Computed values

Calculations on CdI2-type SiS2 (space group P-3m1) with rev-vdW-DF2 yield a lowest zone-center optical phonon frequency (negative if imaginary) of 229.3 cm-1, a mean phonon thermal conductivity κ_ph at a temperature of 300 K of 22.44 W/(m K), a lattice thermal conductivity perpendicular to the c axis at room temperature of 32.34 W/(m K), a lattice thermal conductivity in the c direction at room temperature of 2.640 W/(m K) and a direction-averaged lattice contribution to the thermal conductivity at room temperature with every element isotopically pure of 22.74 W/(m K).
With SevenNet-0 (machine-learned potential), we obtain for ScBiOS₂ (space group #46) a lowest zone-center optical phonon frequency (negative if imaginary) of -110.6 cm-1.